Computed values

Formula  Case  Functional  Remark  Common logarithm of the fraction of sites occupied by the intact molecule at equilibrium at 250 °C, disregarding reactions
amorphous SiO<sub>2</sub> surface with an OH density of 4.1 nm⁻²  FC6H4NH2 adsorbed, 1.45 nm² supercell, gas pressure 10 Pa  transition-state theory on ωB97M-V//r2SCAN+rVV10  not checked against measurements; one patch of a glass that a learned potential made; the slab has a lower form  -3.8